{"compound": "K₃AgBr₃I", "space_group": "Cm, no. 8", "method": "PBEsol", "remark": "without LO-TO splitting", "highest phonon wavenumber at q = 0 (without LO–TO splitting) [1/cm]": 158}
{"compound": "Sc₂SnAs", "space_group": "R-3m, no. 166", "method": "r2SCAN", "density of states within about 0.2 eV of the Fermi energy [states/eV per atom]": 0.343, "average vF [10⁵ m/s]": 5.403}
{"compound": "Ti₄PN₂S", "space_group": "P-6m2, no. 187", "method": "MACE-MPA-0 (machine-learned potential)", "E_f [eV per atom]": -1.5}
{"compound": "Y₂ZnIn", "space_group": "Fm-3m, no. 225", "system": "+1.5% biaxial strain in the (110) plane, other dimensions held", "method": "r2SCAN", "mean nearest-neighbour (NN) spacing [angstrom]": 3.193, "shortest Y–neighbor distance in the first coordination shell [angstrom]": 3.191, "largest Y–ligand distance in the first coordination shell [angstrom]": 3.229}
{"compound": "PbSnSSe", "space_group": "R3m, no. 160", "system": "+1.6% uniaxial strain along [1-100], other dimensions held", "method": "r2SCAN", "calculated smallest valence-to-conduction band gap at the same k-point [eV]": 0.284}
{"compound": "AuInS₂", "space_group": "R-3m, no. 166", "system": "+1% uniaxial strain along [0001]", "method": "LAK", "calculated electronic band gap [eV]": 1.6}
{"compound": "Zn₄InGaO₇", "space_group": "P6₃/mmc, no. 194", "system": "+3% uniaxial strain along [1-100]", "method": "PBEsol", "atomic volume [Å³/atom]": 12}
{"compound": "Al₂SiTe", "space_group": "I-42d, no. 122", "system": "+0.75% shear strain between [001] and [100]", "method": "PBEsol+D3(BJ)", "calculated smallest valence-to-conduction band gap at the same k-point [eV]": 0.983}
{"compound": "KTlPb₂Cl₆", "space_group": "R3, no. 146", "method": "PBEsol", "calculated smallest valence-to-conduction band gap at the same k-point [eV]": 2.918}
{"compound": "MgZnYSi₂", "space_group": "Pmmm, no. 47", "method": "PBEsol", "remark": "doubtful: the cell and its end members may not have kept one structure", "formation energy referenced to the P4/mmm phases of Mg₂YSi₂ and Zn₂YSi₂ [meV per atom]": -17.96}
{"compound": "BaPdAs₂", "space_group": "Cmcm, no. 63", "method": "optB88-vdW", "atomic volume [Å³/atom]": 25}
{"compound": "Sn", "space_group": "P-62m, no. 189", "method": "HISS", "density of states within about 0.2 eV of the Fermi energy [states/eV per atom]": 0.503}
{"compound": "CsAlBiH", "space_group": "P3m1, no. 156", "method": "PET-MAD-S 1.6 (machine-learned potential)", "atomic volume [Å³/atom]": 30}
{"compound": "ordered AlP₀.₅Sb₀.₅", "space_group": "Pmc2₁, no. 26", "system": "-1.2% uniaxial strain along [001]", "method": "LDA", "atomic volume [Å³/atom]": 24}
{"compound": "HfAg₂Zn", "space_group": "Fm-3m, no. 225", "method": "HSE06", "remark": "without LO-TO splitting", "highest phonon wavenumber at q = 0 (without LO–TO splitting) [1/cm]": 151}
{"compound": "Sr₂Zn₃Al₅", "space_group": "P-4m2, no. 115", "method": "PET-MAD-S 1.6 (machine-learned potential)", "lowest zone-centre optic mode frequency (negative when imaginary) [1/cm]": 75.72}